Computed values

Within r²SCAN, a neutral Sn-on-In antisite (site 3 of 4) in In9Sn2Bi (space group P4/mmm) (24-atom cell) is found to have a density of states within about 0.4 eV of the Fermi level of 0.485 states/eV per atom.

Within r²SCAN, Hf substituting for W in ZrNbW4 (space group F-43m) (1 in 16) is found to have a density of states within about 0.4 eV of the Fermi level of 0.450 states/eV per atom.

Hafnium at the tantalum position in tetragonal Mo5Ta4 (space group I4/mmm) (sublattice concentration 1/12) was studied in rev-vdW-DF2, where its density of states within about 0.4 eV of the Fermi level equals 0.708 states/eV per atom.

Within r2SCAN+SOC, mercury at the aluminum position (next to 12 Al) in rhombohedral Al4Cu2Ag (space group R-3m) (sublattice concentration 1/16) is found to have a density of states within about 0.4 eV of the Fermi level of 0.261 states/eV per atom.

Within HSE, hafnium at the calcium position in tetragonal Zn4CaSr3 (space group P4/mmm) (sublattice concentration 1/4) is found to have a density of states within about 0.4 eV of the Fermi level of 0.595 states/eV per atom.

Within GGA-PBEsol, LaPtSn2 (space group P21/m) is found to have a density of states within about 0.4 eV of the Fermi level of 0.378 states/eV per atom.

Within r²SCAN, aluminum at the germanium position (next to 3 Ir and 6 Mg) in hexagonal IrMgGe (space group P-62m) (sublattice concentration 1/9) is found to have a density of states within about 0.4 eV of the Fermi level of 0.314 states/eV per atom.

Within r²SCAN, tetragonal AgPd6Sb (space group P4/mmm) is found to have a density of states within about 0.4 eV of the Fermi level of 0.729 states/eV per atom.